According to r2SCAN, hexagonal Ge₃La₇ (P6₃mc, No. 186) has a crystal density of 6.14 g/cc, a decomposition energy (negative if stable) of -14 meV atom⁻¹, a cohesion energy of 4.61 eV atom⁻¹ and a N(E_F) of 0.45 per eV per atom.